| Formula | Case | Theory | Remark | Bader charge of the reacting O atom at the transition state [e] | Bader charge of the reacting Mo atom at the transition state [e] | Bader charge of the reacting C atom at the transition state [e] |
|---|---|---|---|---|---|---|
| amorphous SiO2 with 4.1 OH/nm² | reaction [C4H10O3P]* + Mo(cht)(CO)3 → [C4H10O3P]Mo(cht)(CO)2* + CO (Mo(cht)(CO)3 = tricarbonyl(cycloheptatriene)molybdenum) at a full inhibitor layer of butylphosphonic acid (bound by BuPO3H2 + OH* → PC4H10O3* + H2O; 3.4 per nm²), 1.45 nm² supercell | r2SCAN+rVV10 | a spectator ligand has slipped on or left its metal; an unconfirmed saddle; one patch of a glass that a learned potential made; the slab has a lower form | -1.53 | 1.41 | 1.14 |